| Compound | Symmetry | Case | Theory | Change in cell volume [%] |
|---|---|---|---|---|
| HfZr3S8 | I-42m | at 1 GPa | DFT (PBE) | -1.166 |